Calculated properties

At the r2SCAN+rVV10 with HSE06 band edges level, Mo at an interstitial site in ordered Mg$_{0.5}$Zn$_{0.5}$Se (#115) (ordered alloy, under the most favorable growth conditions for the defect, Δμ_Mo = 0 eV relative to the elemental phase) (remark: a lower state may be missing; not checked against measurements) shows a formation energy at the VBM for charge state +2 of 0.84 eV, a formation energy at the VBM for charge state +1 of 2.38 eV, a formation energy at the VBM for charge state 0 of 4.85 eV, a formation energy at the VBM for charge state -1 of 7.59 eV, a formation energy at the VBM for charge state -2 of 11.36 eV and an E$_{form}$ (E$_{F}$ at midgap) of 3.79 eV. According to r2SCAN+rVV10, HCl/hexagonal La$_{2}$O$_{3}$(0001) at 0.8 HCl nm⁻², from the clean surface (cell area 1.20 nm²) (remark: from a provisional projection) has an initial-state average ICOHP of the back bonds to La left unbroken, for surface O that gains 1 added H neighbours of -4.56 eV and a ⟨ICOHP⟩ of intact O–La backbonds, after modification, surface O with 1 added H of -2.78 eV. According to HSE06 on r2SCAN geometries, an O atom (bonded to 2 In and 2 Zn; 3.00 Å from the defect) at interstitial H (charge -1; as H on metal; nearest metals In at 1.7 Å, Ga at 1.8 Å, Ga at 2.5 Å, Zn at 3.1 Å and Ga at 3.4 Å) in amorphous In-Ga-Zn oxide (In:Ga:Zn = 1:2:1) (remark: such values missed their lab check; a learned potential made the glass; usually not the lowest form at this charge; includes a lasting rearrangement of the glass) has a ¹⁷O quadrupolar coupling constant C_Q of -2.06 MHz. According to r2SCAN+rVV10, the reaction Ta-O + H2S → Ta-SH + H-O of one molecule with one Ta-O bond in glassy Ta$_{2}$O$_{5}$ (single reaction site picked for a low TS: breaking bond 1.84 Å, first shell of attacked Ta 6 O, first shell of leaving O 2 Ta, angle at leaving atom 141°) (remark: barely checked against measurements; a learned potential made the glass; other bonds change too; probably about 0.2 eV too low, to judge by coupled cluster on molecules; the search is unsure in glasses with a metal; the attacked bond doesn't fully break; a higher saddle may lie on the way) has a reaction barrier measured from the free molecule and the empty glass of 0.74 eV. At the rev-vdW-DF2 level, H abstraction from CH$_{3}$CH$_{2}$OH* to give CH$_{3}$CH$_{2}$O* and H* on Mo(110) bearing 1.7 PhEt per nm² (1.75 nm² cell, PhEt: ethylbenzene) (remark: the search may have missed a lower arrangement of the layer) shows an O–H distance in the transition state, breaking bond of 1.17 Å, a magnitude of the imaginary vibrational wavenumber at the saddle point, slab kept rigid of 1008 cm⁻¹, a Bader charge on the adsorbate in the transition state (net) of -0.39 e and a ZPE(TS) − ZPE(reactant state) of -0.17 eV. According to HSE06 on r2SCAN geometries, an O atom (bonded to 2 In and 1 Ga at 1.83 to 2.16 Å) in a-InGaZnO (In:Ga:Zn = 1:1:2) (quenched, defect-free, sample ID 8) (remark: such values missed their lab check; a learned potential made the glass) has a ¹⁷O quadrupolar coupling constant C_Q of 4.98 MHz. According to r²SCAN, cleavage along a (111) plane doped with Zr at Rh sites in Rh (#225) (Zr at the cleaved surface after relaxation, Zr areal density 4.0 nm⁻², i.e. 1 per 4 in-plane primitive cells, uncharged cell, interlayer spacing 2.19 Å at the cut) (remark: r2SCAN probably overstates the clean faces' magnetism) has a Bader charge on Zr of 1.65 e, a minimum Zr-Rh distance of 2.695 Å and a Zr height above the topmost host atom of 0.20 Å. At the LAK on r2SCAN geometries level, a Zn atom (neighbours O at 1.99, 2.07, 2.11 and 2.49 Å; H at 1.72 Å; nearest metal Ga at 2.93 Å; 1.72 Å from the defect) at an O vacancy holding two H (charge +2; as one H on metal and a hydroxyl; the missing O was bonded to 1 In, 1 Ga and 1 Zn; nearest metals Ga at 2.1 Å, Zn at 2.2 Å, In at 2.7 Å, Ga at 2.8 Å and Zn at 3.1 Å) in a-InGaZnO (In:Ga:Zn = 1:4:1) (remark: such values missed their lab check; a learned potential made the glass) shows a ⁶⁷Zn C_Q of 21.4 MHz and a quadrupole asymmetry parameter η of 0.79. At the LAK ΔSCF on r2SCAN geometries level, an O atom (neighbours Zn at 2.01 Å (which has 4 O), Zn at 2.05 Å (4 O), Zn at 2.06 Å (4 O), In at 2.18 Å (5 O)) in amorphous In-Zn oxide (In:Zn = 1:3) (defect-free, quenched sample 5) (remark: not checked against measurements; a learned potential made the glass) shows an O 1s core-level shift (CLS) from the mean O binding energy in the pristine film of 0.13 eV. At the r²SCAN level, α-Ga$_{2}$O$_{3}$:Ti (R-3c) with Ti_Ga on 6.25% of Ga sites, 2.6×10²¹ cm⁻³ (neutral dopant array, unrelaxed cell (undoped r2SCAN lattice), site symmetry 1, SOC off) (remark: not checked against measurements; another form is close in energy, and other methods may prefer it) shows a Ti contribution to the conduction band minimum of 0.8 % and a CBM exchange splitting ΔE$_{ex}$ (minority − majority) of 0.013 eV. At the r²SCAN level, an O atom (bonded to 4 In; 3.23 Å from the defect) at interstitial H (charge -1; as a hydroxyl; nearest metals In at 2.3 Å, In at 2.4 Å, In at 2.7 Å, In at 2.9 Å and In at 2.9 Å) in non-crystalline In-Ga oxide of metal composition In:Ga = 3:1 (remark: not checked against measurements; a learned potential made the glass; metals trap two of the electrons, and in HSE06 such forms are almost never as stable as charge +1; without the cell's charged background, about 0.2 eV higher per unit of positive charge; with the core hole its sign may differ) shows an initial-state oxygen 1s core-electron binding energy minus its mean value in the film without defects of -0.22 eV and a defect-induced initial-state shift in the O 1s binding energy of the same atom of 0.08 eV. At the DD-PBE0 on HSE06 geometries level, Te on a lattice site next to Sb on a lattice site in diamond cubic Si (charge 0, spin 1/2, about C3v symmetry, nucleus: Si with 4 Si at 2.36 Å, 4.48 Å from the atom with the most spin, mean of 3 alike) (remark: the cell is far too small for this state) shows a N↑ − N↓ in the atom's Voronoi cell of 0.002 electrons. According to RPBE, Nb/Ir(111) (single adatom, B step, triangular microfacet) has an E(step foot) − E(terrace) of -0.754 eV. At the r2SCAN+rVV10 with HSE06 band edges level, an Ir atom occupying an Al lattice site in B3 AlSb (remark: spin-orbit coupling matters here, and is left out; less sure for a partly filled d or f shell; a charge may not be stable) shows a (2+/+) double donor level above the valence band of 0.17 eV and a (2+/+) double donor level below the conduction band of 1.58 eV. At the r2SCAN+rVV10 on rev-vdW-DF2 geometries level, an ordered monolayer of the carboxylic acid C7H5F9O2 (R-COOH → RCOO* + H*, R = 1H,1H,2H,2H-perfluorohexyl, H* on a surface anion) on clean rutile SnO$_{2}$(110) (surface density 3.11 molecules per nm², 2 in each cell) (remark: this kind of calculation missed its lab check; sensitive to the slab's thickness; such changes were mostly too negative) shows a WF shift vs. uncoated substrate (flat-band vacuum-level step) of -0.20 eV. At the r²SCAN level, an O atom (bonded to 3 Ga; 2.73 Å from the defect) at an O vacancy holding two H (charge 0; as two H on metals; the missing O was bonded to 3 Ga; nearest metals Ga at 1.7 Å, Ga at 2.1 Å, Ga at 2.9 Å, Ga at 3.2 Å and Ga at 3.5 Å) in amorphous Ga2O3 (remark: such values missed their lab check; a learned potential made the glass) shows a ¹⁷O quadrupolar coupling constant C_Q of 6.33 MHz and a quadrupole asymmetry parameter η of 0.88. At the GGA-PBEsol level, the band of the bend of OH bonded to Hf and In (one mode per cell) at the reacting site after the step Hf-O-H* + InMe3 → Hf-O-InMe2* + CH4 (earlier: HfCl4 binds at O-H and loses Cl as HCl, then H2O replaces the grafted group's Cl with OH, releasing HCl (three times)) on OH-terminated α-cristobalite SiO$_{2}$(101) with 4.9 single Si-OH groups per nm² (simulation cell of 1.6 nm²) (remark: such values missed their lab check in r2SCAN+rVV10; noisy force constants; the product may have lower forms) shows an ω$_{harm}$ of 622 cm⁻¹. At the PBE0-D3(BJ)/SMD//B3LYP-D4 level, the aqueous oxidation of the Ge-Ge bond of Ge(OH)F2-GeH3 (a cluster model of germanium) by peracetic acid (3 further explicit waters, etchant at 1 mol/L, multistep oxidation) (remark: this method missed its lab check; in ωB97M-V/SMD it lies below a neighboring minimum, so is no barrier from that side) shows a relative free energy of the second transition structure (H transfer) at 25 °C, with the sum of the isolated reactants set to zero of 42.9 kJ mol⁻¹. According to LAK on r2SCAN geometries, an In atom (bonded to 6 O; 3.89 Å from the defect) at an O vacancy with one H 2.9 Å away (charge -1; as H on metal; the missing O was bonded to 1 In and 2 Ga; the metals nearest to the vacant site are Ga at 1.4 Å, Ga at 1.6 Å, In at 2.2 Å, Ga at 2.8 Å and Ga at 3.5 Å) in a-InGaZnO (In:Ga:Zn = 2:3:1) (remark: such values missed their lab check, which had only other elements; a learned potential made the glass; metals trap two of the electrons, and in HSE06 such forms are almost never as stable as charge +1; the sign means little, as η is near 1) has a nuclear quadrupole interaction constant C_Q(¹¹⁵In) of 170 MHz. According to r²SCAN, Na_W in a-WSi$_{2}$ (arithmetic mean over sites) (remark: a learned potential made the glass) has a Bader charge of Na of 0.77 e, a Bader atomic volume of Na of 7.0 Å3, a magnetic moment of Na of 0 Bohr magnetons and a distance between Na and the closest atom of 2.62 Å. According to HSE06 on r2SCAN geometries, a Zn atom (with a share of the trapped electrons; neighbours O at 1.92, 1.94 and 2.01 Å; nearest metal Zn at 2.47 Å; 4.43 Å from the defect) at interstitial H (charge -1; as a hydroxyl; nearest metals Ga at 2.2 Å, Ga at 2.5 Å, Zn at 2.6 Å, Zn at 2.6 Å and Zn at 2.9 Å) in non-crystalline Ga-Zn oxide of metal composition Ga:Zn = 1:5 (remark: such values missed their lab check; a learned potential made the glass; it may ionize in a larger cell; metals trap two of the electrons, and in HSE06 such forms are almost never as stable as charge +1) has a ⁶⁷Zn C_Q of -23.3 MHz and a quadrupole asymmetry parameter η of 0.76. At the B2GP-PLYP-D3(BJ)//ωB97X-D3(BJ) level, the gas-phase dissociation MgPhCl → MgPh + Cl (remark: not checked against measurements) shows a dissociation energy at 0 K of 4.76 eV. At the HSE06 ΔSCF on r2SCAN+rVV10 geometries level, a Cl atom (bonded to Hf; one of 2 alike) of intact adsorbed HfCl4 on clean β-Si$_{3}$N$_{4}$(10$\bar{1}$0) surface (surface coverage 0.76 nm⁻²) (remark: not checked against measurements; partly dissociated, with a bond stretched by over 18%; at best metastable, as a reacted form is lower) shows a Cl 2p3/2 core-electron binding energy shift (ΔCEBE) relative to Cl bound to Hf in an isolated HfCl$_{4}$ molecule of -1.03 eV. At the HSE06 level, a Ti atom occupying a B lattice site in c-BAs (spin-polarized, total moment 0 μB at charge state +1 and 1 μB at charge state 0, not the lowest-energy structure but a metastable one at charge state 0) (remark: it has rearranged away from the named sites; such energies were too low in their lab check) shows a vertical photoluminescence energy for electron capture at charge +1 of 0.94 eV, a Franck-Condon photoionization energy for electron release from charge 0 of 1.26 eV, an E$_{em}$ for hole capture at q = 0 (vertical, if radiative) of 0.57 eV and a vertical optical transition energy for hole ionization at q = +1 of 0.88 eV. At the RPBE//r2SCAN+rVV10 level, initially bare Nb(110), after adsorbing 9.8 O per nm² (0.92 nm² cell) (remark: r2SCAN+rVV10 missed its lab check on level shifts) shows a Φ of 4.42 eV and a ΔΦ relative to the unmodified surface of 0.04 eV. At the r2SCAN ΔSCF on r2SCAN+rVV10 geometries level, a C atom (in a molecule with no bond to the surface; bonded to 2 H, N and C; one of 2 alike) of intact adsorbed SiMe3(NEt2) on Ru(0001) with 1 ML of H in fcc sites (surface coverage 0.99 nm⁻²) (remark: not checked against measurements; at best metastable, as a reacted form is lower) shows a core-level C 1s binding-energy shift (relative to C bonded to 2 H, N and C in gaseous SiMe3(NEt2), after adding the adsorbate-free surface's work function) of -1.32 eV, an initial-state part of the C 1s shift (relative to C bonded to 2 H, N and C in gaseous SiMe3(NEt2), after adding the adsorbate-free surface's work function) of 0.47 eV and a final-state (screening) part of the C 1s shift (relative to C bonded to 2 H, N and C in gaseous SiMe3(NEt2), after adding the adsorbate-free surface's work function) of -1.79 eV. According to PBEsol ΔSCF on r2SCAN+rVV10 geometries, a surface Si atom (bonded to 2 O and N, and to C of the adsorbate; 1.7 Å below the adsorbate-free surface's top heavy atom) beside reacted CO (turned into CH2NO (with NH2 from the slab, on Si)) on a-Si$_{2}$N$_{2}$O whose surface holds 1.7 NH$_{2}$, 3.4 OH and 3.4 NH per nm² (surface coverage 0.85 nm⁻²) (remark: its lab check passed, but had no case like this; one small patch, and a learned potential made the glass; the surface is metastable, as it has a lower form; other products may be lower) has a Si 2p3/2 binding energy (referenced to the vacuum level of the adsorbate-free surface, calibrated to one measured line) of 106.67 eV and a XPS chemical shift of Si 2p3/2 from the substrate component of 0.21 eV. At the LAK on r2SCAN geometries level, an H atom (of a hydroxyl; nearest O at 1.110 and 1.260 Å; its O has Ga at 1.83 Å (which has 4 O), In at 2.16 Å (6 O), In at 2.26 Å (7 O)) at interstitial H (charge +1; as a hydroxyl; nearest metals Ga at 2.4 Å, Ga at 2.5 Å, In at 2.6 Å, In at 2.6 Å and In at 2.7 Å) in non-crystalline In-Ga oxide of metal composition In:Ga = 1:1 (remark: such values missed their lab check, which had only other elements; a learned potential made the glass) shows a ²H NMR quadrupolar coupling parameter C_Q of 0.047 MHz and a quadrupole asymmetry parameter η of 0.28. At the r2SCAN+rVV10 level, a free-standing (001) film of 6 cation layers cut from monoclinic (P21/c) HfO2 (2×1 cell, bare, doped with 2 Sc for Hf and 1 O vacancy per 53 Å² cell, dopants in the second cation layer) (remark: not checked against measurements; the k-mesh can miss a band edge) shows an E$_{vac}$ − E$_{VBM}$ at the surface closest to the dopants of 6.98 eV, an energy from the valence band maximum to the vacuum level at the far face of 7.40 eV, an electron affinity χ on the dopant side of 3.37 eV, a depth of the conduction band minimum below the vacuum level of the far face of 3.79 eV and a calculated bandgap (counting any surface states) of 3.61 eV. According to HSE06 on r2SCAN geometries, an O atom (bonded to 2 In and 1 Zn; to 3 In and 1 Zn without the defect; 1.62 Å from the defect) at interstitial H (charge -1; as a hydroxyl; nearest metals Zn at 2.6 Å, Zn at 2.6 Å, In at 2.6 Å, In at 2.8 Å and In at 2.8 Å) in a-InGaZnO (In:Ga:Zn = 2:1:3) (remark: such values missed their lab check; a learned potential made the glass; it may ionize in a larger cell; metals trap two of the electrons, and in HSE06 such forms are almost never as stable as charge +1; includes a lasting rearrangement of the glass) has a ¹⁷O quadrupolar coupling constant C_Q of 3.72 MHz. According to PBEsol ΔSCF on r2SCAN+rVV10 geometries, a surface O atom (bonded to 3 Zn, and to Al of the adsorbate; 1.5 Å below the adsorbate-free surface's top heavy atom) beside the adsorbed product of the step O-H* + AlCl3 → O-AlCl2* + HCl on hydroxylated w-ZnO(10$\bar{1}$0), 3.0 OH_t + 3.0 OH_b + 3.0 H$_{2}$O per nm² (surface coverage 0.75 nm⁻²) (remark: its lab check passed, but had no case like this; the product may have lower forms) has an O 1s binding energy (referenced to the vacuum level of the adsorbate-free surface, calibrated to one measured line) of 535.95 eV and a XPS chemical shift of O 1s from the substrate component of 0.91 eV. According to rev-vdW-DF2, the reaction NbH3Cp2* → NbH2Cp2* + H* on Si-terminated NbSi2(10-12) precovered with 4.9 I per nm² (A = 2.05 nm²) (remark: this method missed its lab check on clean surfaces' barriers; the surface itself rearranges; any barrier to entering the layer is left out) has an E$_{TS}$ − E(gas-phase reactant) of -0.35 eV.